Simulation summary

| formula | symmetry | system | method | calculated gap between filled and empty levels [eV] |
|---|---|---|---|---|
| Sc<sub>2</sub>Ni<sub>2</sub>BiSb | No. 160 | platinum dopant on a nickel site (next to 1 Bi, 3 Sb and 4 Sc), 1 in every 8 substituted | hybrid DFT (HSE06) | 0.168 |
| CsVP2S7 | C2 | Ge substituting for P, 1 in 6 | DFT (r2SCAN) | 0.230 |